DFT results

formula	space group	case	theory	D(E) averaged from about 0.4 eV below to about 0.4 eV above E_F [states/eV per atom]
cubic YZr3N4	Pm-3m, cubic	-	BEEF-vdW	0.308
1T-hafnium(IV) telluride	-	Sn_Te, 1 in 18	r²SCAN+D3(BJ)	0.304
G-phase Ti6Ni7Al16	-	Si_Al (12-fold site), 1 in 16	LDA	0.439
tetragonal CaAuGa6	P4/mmm, tetragonal	Cu_Au, 1 in 4	PBEsol	0.280